Computed values

Task: estimate the DFT-r2SCAN result for an intermetallic NbZn2Al(1 1 2) slab in No. 123.
Answer: work function Φ 4.27 eV

Q: What does DFT-r2SCAN give for the (041) surface of Dy2Co2In in Cmmm?
A: The work function Φ is 3.64 eV.

Task: estimate the DFT-r2SCAN result for the (0 1 1) facet of Ti5As3 (titanium arsenide) in No. 62.
Answer: work function Φ 4.04 eV

Task: estimate the DFT-r2SCAN result for an intermetallic Y2CdIn(3 2 1) slab in No. 225.
Answer: work function Φ 3.45 eV

Q: What does DFT-r2SCAN give for the (10-10) surface of Zr2TlN in P63/mmc?
A: The work function Φ is 3.63 eV.

Q: What does DFT-r2SCAN give for the (1 0 1) facet of V2Cr2C3 (vanadium chromium carbide) in No. 12?
A: The work function Φ is 4.25 eV.

Q: What does DFT-r2SCAN give for an intermetallic La2Al7(3 1 -2) slab in No. 12?
A: The work function Φ is 3.79 eV.

Task: estimate the DFT-PBEsol result for the (1 1 1) facet of Ni5B2 (nickel boride) in No. 15 (non-spin-polarized).
Answer: work function Φ 4.68 eV

Q: What does DFT-r2SCAN give for an intermetallic Li2CuIn2(01-15) slab in No. 166?
A: The work function Φ is 4.02 eV.

Task: estimate the DFT-r2SCAN result for the (102) surface of Sc2PdIn in P4/mmm.
Answer: work function Φ 3.80 eV

Task: estimate the r2SCAN+rVV10 result for the (1 0 2) facet of Cu2HgSnTe4 (copper mercury tin telluride) in No. 121.
Answer: work function Φ 5.13 eV

Task: estimate the DFT-r2SCAN result for a D022 TaNi3(1 1 1) slab in No. 139 (non-spin-polarized).
Answer: work function Φ 4.49 eV

Q: What does DFT-r2SCAN give for an intermetallic Sc2Mn3Ir(2 0 1) slab in No. 12?
A: The work function Φ is 3.88 eV.

Q: What does r2SCAN+rVV10 give for an intermetallic MoNi3(0 2 1) slab in No. 59 (non-spin-polarized)?
A: The work function Φ is 4.98 eV.

Task: estimate the r2SCAN+rVV10 result for a hR24-WB3(01-12) slab.
Answer: work function Φ 5.46 eV

Task: estimate the DFT-r2SCAN result for the (312) surface of Nb6RhAu in Pm-3.
Answer: work function Φ 3.93 eV

Task: estimate the r2SCAN+rVV10 result for an intermetallic Na2CdSn(0001) slab in No. 194.
Answer: work function Φ 1.99 eV

Task: estimate the DFT-r2SCAN result for the (110) surface of B2 ZrRu in Pm-3m.
Answer: work function Φ 4.19 eV

Q: What does DFT-r2SCAN give for the (01-12) facet of NiVTe2 (nickel vanadium telluride) in No. 164?
A: The work function Φ is 4.84 eV.

Task: estimate the DFT-r2SCAN result for a double perovskite Ba2YMoO6(2 1 0) slab.
Answer: work function Φ 2.43 eV

Task: estimate the DFT-r2SCAN result for the (114) surface of ZrAl3-type Pd3In in I4/mmm.
Answer: work function Φ 4.78 eV

Task: estimate the DFT-r2SCAN result for a Hf4ON(2 1 -1) slab in No. 14.
Answer: work function Φ 3.22 eV

Q: What does DFT-r2SCAN give for the (2 1 0) facet of UMoSi (uranium molybdenum silicide) in No. 62?
A: The work function Φ is 4.02 eV.

Task: estimate the DFT-r2SCAN result for the (0 4 1) facet of TaWB (tantalum tungsten boride) in No. 63.
Answer: work function Φ 5.06 eV